CdIn2GeO6 [#146] by DFT-LDA (remark: doubtful: it includes the strain energy of another functional's geometry) => formation energy -1.8 eV atom⁻¹
Ba2SbVO6 [#123], spin-paired calculation by LAK => theoretical bandgap 0.0 eV
cesium rubidium tin bromide CsRbSn2Br6 [#123], (100) biaxial strain, ε = +2% by GGA-PBE => V/N 42 Å³/atom
high quartz (silicon dioxide), (0001) biaxial strain, ε = +2.4% by SevenNet-0 (machine-learned potential) => strain energy Es 6.880 meV per atom, average in-plane stress (tensile positive) 3.268 GPa
lead tin oxide Pb3SnO [#221], same cell size and shape as Ca3SnO by HSE => theoretical bandgap 0.0 eV
zinc-blende InP [F-43m], +1.2% biaxial strain in the (110) plane by GFN1-xTB (tight binding) => strain energy Es 2.652 meV per atom, average in-plane stress (tensile positive) 1.338 GPa
ordered Sn0.3Ge0.4Si0.3 [#8], (11-20) biaxial strain, ε = +3% by PET-MAD-S 1.6 (machine-learned potential) => strain energy Es 17.21 meV per atom, average in-plane stress (tensile positive) 3.477 GPa
sodium hexafluoroantimonate(V) [#225] by GGA-PBEsol (remark: without LO-TO splitting) => highest optical phonon frequency at Γ 649 1/cm
thallium iron oxide TlFeO3 [#167], ferromagnetic configuration by GGA-PBE => theoretical bandgap 0.0 eV
SnGe2SiO8 [#10], (001) biaxial strain, ε = +0.5% by GGA-PBEsol => V/N 10 Å³/atom
Fe3CoPdNi7 intermetallic [#25], (001) biaxial strain, ε = +0.75% by GGA-PBEsol => theoretical bandgap 0.0 eV
In4S3Te3 [C2/m] by rVV10 => V/N 29 Å³/atom
ordered Cd0.5Zn0.5Se [#115] by GGA-PBE => ΔE (vs. Pmc21 phase) 1.24 meV per atom
CuAu-ordered GaAlN2 [P-4m2], -1.5% uniaxial strain along [001] by HSE06@PBE => theoretical bandgap 4.0 eV
AuBiH4 [Cmmm], at 4 GPa by rev-vdW-DF2 => first-shell Au bond distance (max.) 1.937 Å, volume change -9.073 %
LaAg2In intermetallic [#225], (110) biaxial strain, ε = +1.5% by vdW-DF-C09 => density of states within about 0.2 eV of the Fermi energy 0.404 states/eV per atom, average Fermi velocity 5.905 10⁵ m/s, strain energy Es 3.905 meV per atom, average in-plane stress (tensile positive) 1.722 GPa